1. ZrTi3N2 (space group Amm2), (010) surface, 6.9 Å film: r2SCAN+SOC near-Fermi-level density of states (DOS, window half-width ≈ 0.2 eV) 0.683 states/eV per atom